HSE06 on r2SCAN+rVV10 geometries gives the (010) 180° domain wall in orthorhombic Pca21 HfO2 (reversed tetragonal pattern, in-register polar layers, locally Pbca, under -3% biaxial strain across the polar axis) (remark: not checked against measurements) a calculated band gap (of a single domain, on the supercell's k-mesh) of 6.05 eV, a calculated band gap (with the walls, on the supercell's k-mesh) of 6.00 eV, a ΔEv (relative to single domain) of -0.02 eV and a CBM shift with respect to the single domain of -0.07 eV. HSE06 on r2SCAN+rVV10 geometries gives zinc blende GaN with B on 2.08% of the cation sites (stress-free, one quasi-random Ga47BN48 cell) (remark: this method missed its lab check) a calculated band gap (counting any defect levels) of 3.13 eV. r2SCAN+rVV10 gives cubic zinc-blende AlN with 12.5% of the cations substituted by Zn and 4.17% by Mo (no applied stress, one SQS realization with cell contents Al40Zn6Mo2N48) (remark: the same calculation in HSE06 missed its lab check) a calculated band gap (counting any defect levels) of 0.51 eV. HSE06 on r2SCAN+rVV10 geometries predicts that wurtzite GaN with Zn on 8.33% of the cation sites and Ta on 4.17% of the cation sites (stress-free, one quasi-random Ga42Zn4Ta2N48 cell, uniform polarization reversal through the layered hexagonal structure) has a calculated band gap (at the transition state) of 2.60 eV. DFT-LDA gives tetragonal (P42/nmc) Hf0.5Zr0.5O2 with Ge on 3.12% of the cation sites and uncompensated vacancies on 1.56% of the O sites (stress-free, one quasi-random Zr16Hf15GeO63 cell) (remark: not checked against measurements; the tetragonal cell is distorted, and is tetragonal only on average) a calculated band gap (counting any defect levels) of 2.73 eV. HSE06 on r2SCAN+rVV10 geometries predicts that perovskite LaErO3 (remark: 4f levels left out) has a calculated band gap of 6.45 eV. DFT-LDA gives t-phase ZrO2 (P42/nmc) doped with 6.25% Y (cation-site basis) and 3.12% F (anion-site basis) (no applied stress, one SQS realization with cell contents Zr30Y2O62F2) (remark: not checked against measurements) a calculated band gap (counting any defect levels) of 3.99 eV. DD-PBE0 on r2SCAN+rVV10 geometries gives anatase TiO2 co-doped with 1 Al on Ti and 1 Cl on O sites per 16 formula units (stress-free P1 structure, lowest-energy arrangement identified) (remark: not checked against measurements) a calculated band gap of 3.52 eV. HSE06 on r2SCAN+rVV10 geometries gives rock-salt-structured MgO with Mg-site Ba substitution (2 in 16 f.u.) (one quasi-random cell, stress-free, space group Fmm2) (remark: not checked against measurements; the rock-salt cell is partly reconstructed) a calculated band gap of 4.68 eV. DFT (PBEsol) predicts that Ni-doped antipolar orthorhombic Pbca HfO2 with 9.38% Ni on the cation sites and 4.69% charge-compensating O vacancies on the O sites (no applied stress, one SQS realization with cell contents Hf29Ni3O61) (remark: not checked against measurements; a structure wasn't relaxed in its final electronic state; an electronic state is unsure) has a calculated band gap (counting any defect levels) of 0.31 eV. r2SCAN+rVV10 gives wurtzite-type Al0.67Sc0.33N with boron substituted on 16.7% of the cation sites (no applied stress, one SQS realization with cell contents Al24Sc16B8N48) (remark: the same calculation in HSE06 missed its lab check) a calculated band gap (counting any defect levels) of 2.53 eV. DFT (PBEsol) predicts that AlN (wurtzite), In content 12.5% and Y content 12.5% of cation sites (no applied stress, one SQS realization with cell contents Al36In6Y6N48) (remark: the same calculation in HSE06 missed its lab check) has a calculated band gap (counting any defect levels) of 2.58 eV.